Simulation summary

compound	symmetry	theory	remark	R(589 nm) [%]	589 nm refractive index	k (589 nm)	193 nm refractive index	k (193 nm)
Na6AsPS8	Pm, No. 6	N12	-	12.49	2.093	0.000	2.127	1.474
3C-BaRuO3	-	GGA-PBEsol	doubtful	15.22	2.141	0.485	1.766	1.079